Computed values

hexagonal V₂AlC [P6₃/mmc, No. 194], bismuth on the vanadium site | RPBE on r2SCAN geometries (remark: not checked against measurements) | dissolution energy of Bi with elemental bulk Bi and V as reference states: 6.23 eV